When PdNi5Te3Se5 (Cm) is calculated with mBEEF (remark: doubtful: it includes the strain energy of another functional's geometry), the energy of mixing from PdNi5Se8 and PdNi5Te8 in the F-43m structure is 15.84 meV/atom.